Simulation summary

Ge in the symmetric tilt Σ3(112)/[1-10] GB of fcc Cu, solute on the Cu site 2.5 Å away from the interface plane, boundary area of 0.63 nm² per solute atom
functional: r²SCAN
remark: this method missed its lab check
energy change on moving the solute from a substitutional site in bulk Cu to the segregation site: -0.07 eV

La solute atom at a CSL interface of Cu(111) and Ru(0001), area per solute 0.72 nm², surface cell ratio 13:12, relative rotation 16.1°, residual Ru strain -2.7% / -2.7%
functional: r²SCAN
remark: not checked against measurements; an idealized interface, with no sites tried inside the Ru
impurity segregation energy from substitutional solution in bulk copper, energetically most favourable site (negative if bound): -1.19 eV

palladium at the coincidence-lattice interface between the (001) faces of Cu and TiN, interfacial solute density of one atom per 0.83 nm², 13:9 surface cells in coincidence at 33.7°, TiN side strained by 1.5% and 1.5%
functional: GGA-PBEsol
remark: not checked against measurements; an idealized interface, with no sites tried inside the TiN
impurity segregation energy from substitutional solution in bulk copper, energetically most favourable site (negative if bound): -0.40 eV